DFT results

clean Pt(111), butanethiol adsorbed, 1.07 nm² cell
functional: r2SCAN+rVV10
remark: its electronic state is in doubt
nearest-neighbor distance from the molecule's S to surface Pt: 2.27 Å
net Bader charge of the adsorbed molecule: 0.32 e